XeF2 adsorbed on the clean Al(111) surface, coverage 0.91 per nm², reacted: split into Xe (unbound) and 2 × F (on Al), 2 Xe-F bonds opened
functional: vdW-DF2
shortest bond from adsorbate F to surface Al: 1.70 Å

LiF(100) slab, ligand transfer F* + NbCl5 → Cl* + NbFCl4, which hands Cl to a top Li atom (originally bonded to 5 F), 1.18 nm² surface cell
functional: ωB97M-V//r2SCAN+rVV10
remark: not checked against measurements
adsorption energy before reaction (negative if bound): -1.25 eV
reaction energy (from the separated reactants to the separated products): -0.03 eV
reaction energy (from the separated reactants to the adsorbed products, before desorption): -1.06 eV
desorption energy of the gaseous product: 1.03 eV

wurtzite aluminum nitride, hydrogen-scandium pair (H_i–Sc_Al), charge +1, atom: N with 1 H at 1.03 Å, 3 Al at 1.96 to 1.99 Å and 1 Sc at 2.13 Å, 1.0 Å from the defect
functional: HSE06 ΔSCF on r2SCAN geometries
remark: such values missed their lab check
core-level N 1s binding-energy shift (relative to the perfect crystal): 2.15 eV

reaction Ti(CH3)2(Cp)* → Ti(CH3)2* + (Cp)* on Si-terminated TiSi(210) (axes b < c < a)
functional: RPBE//rev-vdW-DF2
remark: DFT didn't follow the whole path
activation barrier from the adsorbed reactant: 1.17 eV